Simulation summary

| formula | symmetry | functional | result |
|---|---|---|---|
| PuRb$_2$Te$_3$ | C2/m | r²SCAN+rVV10 | nearest-neighbour Pu–Te distance 3.08 Å; nearest-neighbour Rb–Te distance 3.47 Å |
| Re$_2$ThK$_2$N$_6$ | C2/m | DFT (r2SCAN) | nearest-neighbour Re–N distance 1.76 Å; nearest-neighbour Th–N distance 2.41 Å; nearest-neighbour K–N distance 2.99 Å |